DFT (r2SCAN) predicts that the (100) facet of Zn₂Ge₂AsP₃ in C2 (half a layer of AsP termination above ZnGe) has an averaged surface energy E_surf of 0.91 J/m^2, an offset of the empty surface band minimum below the bulk CBM of 0.64 eV and an azimuthally averaged mean surface stress (tensile > 0) of 1.2 N/m.

DFT (r2SCAN) predicts that the (100) facet of Mn₃FeB₄ in Pm (half a layer of MnB termination above FeB and, on the other side, half a layer of MnB termination above MnB and MnB) has an averaged surface energy E_surf of 2.95 J/m^2 and an azimuthally averaged mean surface stress (tensile > 0) of 1.9 N/m.

DFT (r2SCAN) gives the (101̄4) facet of MgPdO₃ in R3c (O termination above Mg and, on the other side, O termination above O and Pd) an averaged surface energy E_surf of 1.96 J/m^2 and an azimuthally averaged mean surface stress (tensile > 0) of 0.9 N/m.

r2SCAN+rVV10 predicts that the (110) facet of Ca₅TeSe₄ in I4/m (CaTe termination above CaSe and, on the other side, CaSe termination above CaSe and CaSe) has an averaged surface energy E_surf of 0.73 J/m^2 and an azimuthally averaged mean surface stress (tensile > 0) of 0.7 N/m.